Computed values

Iron incorporated on the silicon sublattice in Ti$_{5}$Si$_{3}$ (P6$_{3}$/mcm, No. 193) was studied in PBEsol on r2SCAN geometries, where its local magnetic moment on Fe equals 0 μ_B. The band of the Si-O stretch of OH bonded to Si (mixed with the motion of the slab's own bonds; bend of OH bonded to Si; the higher in wavenumber of 2 such; 6 modes per cell) at the reacting site after the step O-SiMe3* + BCl3 → O-BCl2* + SiMe3Cl (earlier: SiMe3(NMe2) binds at O-H and loses NMe2 as HNMe2) on (101) surface of α-cristobalite SiO$_{2}$ with 4.9 Q³ silanols/nm² (1.6 nm² supercell) was studied in GGA-PBEsol (remark: the product may have lower forms), where its mean length of the bonds involved in the stretch equals 1.632 Å. Within r2SCAN with semicore states, an O atom (bonded to 4 In at 2.08 to 2.59 Å) in a-InZnO (In:Zn = 5:1) (defect-free, melt-quenched sample 5) (remark: such values missed their lab check; a learned potential made the glass) is found to have a C_Q (e²qQ/h) of ¹⁷O of 1.85 MHz. Within r2SCAN+rVV10, hydroxylated MgO(111) with 13.1 bridging OH/nm², plus 1.1 adsorbed HCl/nm² (surface unit cell of 0.92 nm²) is found to have a Bader charge state (average net charge) of newly added H attached to 1 O of 0.62 e and a d_H-O (avg.), added H bound to 1 O of 0.977 Å. the first intermediate in the aqueous oxidation of the In-As bond of In(OH)2(H2O)-AsH2 (a cluster model of InAs) by H2O2 (4 further explicit waters, etchant at 1 mol/L, multistep oxidation; at this point: with the bond whole and no new group other than water on the metal after the oxidant has split) was studied in B3LYP-D4/C-PCM, where its In–As distance to the leaving group equals 2.629 Å. The band of the skeletal bend at C bonded to O, two Ru and W (the 2nd highest in wavenumber of 3 such; one mode per cell) at the reacting site before the step W(CO)5* → W(CO)4* + CO* (earlier: W(CO)6 dissociates at its bond to CO) on bare Ru(0001) (1.0 nm² cell) was studied in r2SCAN+rVV10 (remark: such values missed their lab check in r2SCAN+rVV10), where its harmonic vibrational wavenumber ν̃ equals 395 cm-1. Arsenic incorporated on the nitrogen sublattice next to lithium incorporated on the gallium sublattice in wurtzite GaN (P6$_{3}$mc, No. 186) (charge +1, spin 1/2, about C1 symmetry, nucleus: Ga with 4 N at 1.93 to 1.97 Å and 1 Li at 2.58 Å, 4.12 Å from the atom with the most spin) was studied in HSE (remark: a lower, rearranged state exists; the isotropic part lacks core polarization), where its Fermi contact term for ⁶⁹Ga equals -23.6 MHz and its Ga-69 dipolar hyperfine constant A$_{dip}$ (A∥ = A$_{iso}$ + 2A_dip) equals 1.85 MHz. N on O's site next to W on Hf's site in HfZrO4 (Pc) (polar orthorhombic phase, Hf and Zr in alternate (001) planes, charge -1, spin 1, on the O site with 2 Hf and 2 Zr at a mean 2.19 Å, about C1 symmetry, nucleus: Zr with 6 O at 2.11 to 2.33 Å and 1 N at 2.18 Å, 3.35 Å from the atom with the most spin) was studied in PBEsol on HSE06 geometries (remark: hardly checked against measurements for such a metal; the isotropic part is numerically unsure by about 3 MHz; the isotropic part lacks core polarization), where its ⁹¹Zr isotropic hyperfine coupling constant equals -8.16 MHz. Within r2SCAN on r2SCAN+rVV10 geometries, a Cl atom (bonded to In, and to Hf of the surface; one of 2 alike) of intact adsorbed InCl3 on ($\bar{1}$11)-oriented monoclinic HfO$_{2}$ after surface hydroxylation (2.3 × 10¹⁴ terminal and 2.3 × 10¹⁴ bridging OH groups/cm²) (surface concentration Γ = 0.76 nm⁻²) is found to have a net Bader charge of the chlorine atom in the ground state of -0.64 e, a final-state Bader charge of Cl, including the core-hole charge of 0.06 e, a ΔN$_{Bader}$ of the adsorbate (core-hole state minus ground state, overestimates charge transfer) of 0.21 and an initial-state Cl 2p3/2 CLS range over like atoms (max − min) of 0.13 eV. Bi on Ge's site next to Bi on Ge's site in diamond-cubic Ge (Fd-3m) (in its lowest form at each charge) was studied in DD-r2SCAN, where its defect relaxation volume for q = 0 equals 32.5 Å3, its slope of the defect formation energy versus biaxial strain in the (001) plane (tensile positive) for charge state 0 equals -195 meV/%, its strain derivative of the defect formation energy for uniaxial stress along [110] (tensile strain positive), charge state 0, minimum over defect orientations equals -107 meV/% and its maximum ∂E$_{form}$/∂ε over orientations, uniaxial tension along [110] with lateral relaxation, charge state 0 equals -84 meV/%. gaseous Mo(NtBu)F2 (name: (tert-butylimido)difluoromolybdenum) was studied in G0W0@ωB97X-D3(BJ)//ωB97X-D3(BJ) (remark: not checked against measurements), where its electron binding energy of occupied level 13, numbered downward from the highest with degenerate levels taken together equals 14.4 eV, its electron binding energy of occupied level 14, numbered downward from the highest with degenerate levels taken together equals 14.7 eV, its electron binding energy of occupied level 15, numbered downward from the highest with degenerate levels taken together equals 15.2 eV, its electron binding energy of occupied level 16, numbered downward from the highest with degenerate levels taken together equals 15.2 eV, its electron binding energy of occupied level 17, numbered downward from the highest with degenerate levels taken together equals 15.8 eV and its electron binding energy of occupied level 18, numbered downward from the highest with degenerate levels taken together equals 15.8 eV. Within r2SCAN ΔSCF on r2SCAN+rVV10 geometries, a P atom (bonded to 3 H, and to Al of the surface) of intact adsorbed PH3 on AlN(0001) with 3/4 ML of F (1 ML = one per top-layer Al atom) (surface concentration Γ = 1.00 nm⁻²) (remark: not checked against measurements; the slab has an unscreened polarization field; a bond of the surface opens) is found to have a P 2p3/2 XPS peak shift in binding energy, referenced to P with 3 bonded H neighbours in PH$_{3}$ vapour of 0.19 eV, an initial-state contribution to the P 2p3/2 core-level shift relative to P bonded to 3 H in gas-phase PH$_{3}$ of 1.83 eV and a P 2p3/2 BE shift due to final-state effects, referenced to P with 3 bonded H neighbors in PH$_{3}$ vapor of -1.64 eV. Within r2SCAN+rVV10, platinum cluster (n = 2) on a bare TiC(100) substrate (most favorable lying-down configuration) is found to have a minimum Pt-Pt interatomic distance in the cluster of 2.70 Å, a distance to the nearest surface C atom of 1.92 Å, a Q$_{Bader}$ of the cluster of -0.74 e, a sum of the Hirshfeld spin moments of the cluster atoms of 0.0 μ_B and an adhesion energy relative to the free cluster frozen in its supported geometry (positive = bound) of 7.56 eV. the gas-phase abstraction Ta(N(CH3)2)5 + OH → Ta(CH3NCH2)(N(CH3)2)4 + H2O was studied in PW6B95-D3(BJ)//ωB97X-D3(BJ) (remark: the same calculation in ωB97M-V missed its lab check on transition metals' reaction enthalpies), where its ΔH of reaction at 298 K equals -130.3 kJ/mol. Within rev-vdW-DF2//r2SCAN+rVV10, PH3 adsorbed on a free monolayer of MoSe2 (coverage 0.66 per nm², intact) (remark: not checked against measurements) is found to have an energy of adsorption, negative when adsorption is favorable of -0.18 eV. Within r2SCAN+rVV10, the reaction O-H* + AlMe3 → O-AlMe2* + CH4 (first ligand exchange) on Si(111), with one OH on each top Si atom (1.15 nm² surface cell) is found to have a zero-point energy correction to the activation barrier from the adsorbed state of -0.10 eV, a ΔZPE (separated reactants → transition state) of -0.01 eV, a zero-point vibrational energy (ZPVE) correction to the adsorption energy prior to reaction of 0.09 eV and a ZPE(separated products) − ZPE(separated reactants) of 0.07 eV. Within transition-state theory on r2SCAN+rVV10, the reaction H2O → OH* + H* (dissociative adsorption) on clean copper (100) surface (surface cell area 1.01 nm²) (remark: this method missed its lab check on barriers) is found to have a log₁₀ of the rate of crossing the barrier from the gas, per free site, in s⁻¹, at p = 1 Torr and T = 100 °C of -0.3, a log₁₀ of the rate of crossing the barrier from the gas, per free site, in s⁻¹, at p = 1 Torr and T = 200 °C of 0.3, a log₁₀ of the rate of crossing the barrier from the gas, per free site, in s⁻¹, at p = 1 Torr and T = 300 °C of 0.7, a log₁₀ of the rate of crossing the barrier from the gas, per free site, in s⁻¹, at p = 1 Torr and T = 400 °C of 1.0, a common logarithm of the rate constant in s⁻¹ for the adsorbed reactant to cross the barrier at 100 °C of 2.8 and a common logarithm of the rate constant in s⁻¹ for the adsorbed reactant to cross the barrier at 200 °C of 4.6. Within GGA-PBEsol, P on Si's site near Si on Ni's site in NiSi (Pnma, No. 62) (remark: not checked against measurements) is found to have a formation energy referenced to P substituting for Ni of -0.22 eV. Within binary-encounter-Bethe (BEB) theory on G0W0 levels//ωB97X-D3(BJ), gaseous La(iPr-fmd) (name: (N,N'-diisopropylformamidinato)lanthanum) (remark: not checked against measurements; a ground state's spin is unsure) is found to have a total electron-impact ionization cross section at 8 eV of 5.01 Å², a total electron-impact ionization cross section at 10 eV of 7.12 Å², a total electron-impact ionization cross section at 12 eV of 8.91 Å², a total electron-impact ionization cross section at 15 eV of 12.3 Å², a total electron-impact ionization cross section at 20 eV of 18.4 Å² and a total electron-impact ionization cross section at 30 eV of 26.6 Å². Within r2SCAN with HSE06 band edges, nickel in an interstitial position in rutile MgF$_{2}$ (P4$_{2}$/mnm, No. 136) (remark: a lower state may be missing; an unsure finite-size correction; such peaks were too low in GaN) is found to have a peak emission energy E$_{em}$ for hole capture at charge +1 (if radiative) of 2.77 eV. Within PBEsol on r2SCAN+rVV10 geometries, (B, H) co-doped anatase TiO$_{2}$ (1 B_Ti + 1 H_i in 16 f.u.) (lowest-energy config. found, stress σ = 0, s.g. P1, ideal anatase axes a ≤ b) (remark: not checked against measurements) is found to have an average BEC of Ti along a of 6.47 e, an average Ti Born charge Z* parallel to b of 6.28 e, a site-averaged BEC of Ti along c of 5.55 e, an average BEC of B along a of 2.27 e, an average B Born charge Z* parallel to b of 2.99 e and a site-averaged BEC of B along c of 2.83 e. The band of the scissor of SiH2 bonded to two O (one mode per cell) at the reacting site after the step O-SiH2(NHtBu)* + H2O → O-SiH2(OH)* + tBuNH2 (earlier: SiH2(NHtBu)2 binds at O-H and loses NHtBu as tBuNH2) on amorphous InGaZnO$_{4}$ surface with 6.9 OH groups per nm² (1.2 nm² supercell) was studied in GGA-PBEsol (remark: such values missed their lab check in r2SCAN+rVV10; one small patch, and a learned potential made the glass; the product may have lower forms), where its harmonic vibrational wavenumber ν̃ equals 917 cm-1. The reaction H(surface) + HCl(g) → Cl(surface) + H2(g) on diamond(100)-(2×1), with one H on each dimer atom, after replacing 4.0 H per nm² by Cl (surface unit cell of 1.01 nm²) was studied in RPBE//r2SCAN+rVV10 (remark: r2SCAN+rVV10 missed its lab check on metals), where its average reaction energy from zero to this coverage equals 0.98 eV and its interval-averaged reaction energy (coverage from 1.0/nm² to the current coverage) equals 0.99 eV. Within DD-PBE0 on HSE06 geometries, fluorine incorporated on the oxygen sublattice next to magnesium incorporated on the aluminum sublattice in θ-Al$_{2}$O$_{3}$ (C2/m, No. 12) (charge -1, spin 1/2, on the O site with 3 Al at a mean 1.83 Å and the Al site with 6 O at a mean 1.93 Å, about C1 symmetry, nucleus: O with 3 Al at 1.77 to 1.80 Å, 1.77 Å from the atom with the most spin) (remark: this charge is never the stable one) is found to have a ¹⁷O hyperfine coupling (A$_{xx}$ + A$_{yy}$ + A$_{zz}$)/3 of -164 MHz, an A$_{dip}$(¹⁷O) (A∥ = A$_{iso}$ + 2A_dip) of -12.3 MHz, an e²qQ/h for ¹⁷O of 2.90 MHz and an integrated spin magnetization in the atom's Voronoi volume of 0.092 electrons.